an O vacancy holding one H in amorphous In-Ga-Zn oxide (In:Ga:Zn = 5:1:3), mean over sites, Fermi level at the conduction band minimum, against ½O2 and ½H2 by HISS (remark: a learned potential made the glass; not checked against measurements) -> formation energy in charge state +1 3.50 eV
O-site F dopant in amorphous InGaZnO (In/Ga/Zn = 1/1/2), O site originally coordinated by two Ga (1.84, 1.88 Å) and one Zn (1.97 Å), Fermi level at the CBM, referenced to ½F₂ and ½O₂ by HSE06 (remark: a learned potential made the glass; not checked against measurements; one site in one model) -> formation energy in charge state -1 1.02 eV
CH3C(CH2)CH2 adsorbed on Al/Ni-terminated NiAl(110) by r2SCAN+rVV10//rev-vdW-DF2 (remark: the same calculation in rev-vdW-DF2 missed its lab check) -> E_form using CH₄ gas and H₂ gas as references 3.78 eV
O interstitial in an amorphous In-Ga mixed oxide (In:Ga = 3:1 by moles of metal), site hosting a peroxo group at defect charge 0, each O bound to two In (2.09, 2.23 Å for one and 2.20, 2.22 Å for the other), Fermi level at the bottom of the conduction band, with respect to 1/2 O₂ by r2SCAN (remark: a learned potential made the glass; not checked against measurements, and a related check on crystals missed; a single hole may be bound too weakly; one site in one model) -> formation energy in charge state -1 0.67 eV